DFT results

We ran r²SCAN+rVV10 on a surface O atom (bonded to 2 W, and to Mo of the adsorbate; 0.4 Å above the adsorbate-free surface's top heavy atom) beside reacted MoF6 (split into F5Mo (on O and W) and F (on W)) on W(110) slab with a p(2×1) array of O adatoms in threefold-coordinated hollows (½ monolayer) (adsorption density 0.88 nm⁻²) (remark: other products may be lower) and found that its smallest bonded O–W distance is 2.07 Å, its longest O-W bond distance is 2.12 Å and its interatomic distance of the O-Mo bond (substrate to adsorbate) is 1.92 Å.